DFT results

a 5-atom Al cluster on α-cristobalite SiO2(101) with 2.4 OSiMe3 and 2.4 OH per nm² (lowest heaped or upright form) was studied in r2SCAN+rVV10 (remark: may include a change of the surface itself; an atom lies within the surface), where its d$_{min}$(Al-Al) in the cluster equals 2.46 angstrom, its shortest distance to a surface O atom equals 2.00 angstrom, its sum of the Hirshfeld spin moments of the cluster atoms equals 1.0 μ_B and its cluster–support adhesion energy, E$_{adh}$ (gas-phase cluster fixed in the adsorbed geometry as reference, positive for binding) equals 0.88 eV.